Simulation summary

Formula	Symmetry	Case	Theory	Remark	Result
AgAl7 intermetallic	P2/m	-	hybrid DFT (HSE06)	-	computed E_gap 0.00 eV
Pb4CGe3	P-4m2	+1.5% (001) biaxial strain	rev-vdW-DF2	-	computed E_gap 0.00 eV
Sc2AgGa3 intermetallic	Pmm2	-	vdW-DF3-opt1	-	D(E) averaged from about 0.2 eV below to about 0.2 eV above EF 0.571 states/eV per atom
gold iridium oxide (AuIrO2)	P6_3/mmc	-	DFT (r2SCAN)	-	density ρ 13.15 g/cm3; mean NN distance 2.071 Å; length of lattice vector a 3.188 Å; c 12.08 Å; mean distance between the iridium site and the 6 closest atoms 2.071 Å
Y3AsS2	P-3m1	-	DFT (r2SCAN)	-	D(E) averaged from about 0.4 eV below to about 0.4 eV above EF 0.367 states/eV per atom
indium zinc fluoride (InZnF3)	Pm-3m	-	mBJ	-	hole conductivity effective mass (directional harmonic mean) 1.661 m0
Zr2WIn intermetallic	P4/mmm	-	HISS	without LO-TO splitting	highest-frequency Γ mode without LO–TO splitting 236 cm-1
CaMgSbH	P4/nmm	-	hybrid DFT (HSE06)	-	formation enthalpy -0.71 eV/atom
ScHfRuCo intermetallic	F-43m	-	DFT (r2SCAN)	-	formation enthalpy -0.55 eV/atom
Cd3Te2Se	Cmc2_1	-	DFT (PBEsol)	-	isotropic average of the lattice thermal conductivity tensor at 300 K 4.035 W/m·K; Tr(κL)/3 at 300 K with zero isotopic mass variance 4.069 W/m·K
Al4P2AsSb	I-4	-	hybrid DFT (HSE06)	-	atomic volume 23.1 Å³ per atom
TiSi3C4	P3m1	-	DFT (r2SCAN)	without LO-TO splitting	highest-frequency Γ mode without LO–TO splitting 874 cm-1